## [Ru(C2H3N3)(H2O)5]²⁺ in aqueous solution, octahedral, singlet, ligand bound by 1 ring N, protonated at ring N; ligand, in any protonation state: 1,2,4-triazole
ωB97M-V/SMD//B3LYP-D4 with no outer waters results
ligand ring N–Ru Wiberg bond order: 0.47
min. Ru–O(aqua) Wiberg bond order (WBO): 0.24
greatest Ru–Ow Wiberg index among the water ligands: 0.30

## [Ru(CH2N4)(OH)(H2O)4]²⁺ in aqueous solution, octahedral, doublet, ligand bound by 1 ring N, protonated at ring N; ligand, in any protonation state: tetrazolate
ωB97M-V/SMD//B3LYP-D4 with no outer waters results
ligand ring N–Ru Wiberg bond order: 0.46
Ru–OH Wiberg bond index: 0.81
min. Ru–O(aqua) Wiberg bond order (WBO): 0.27
greatest Ru–Ow Wiberg index among the water ligands: 0.37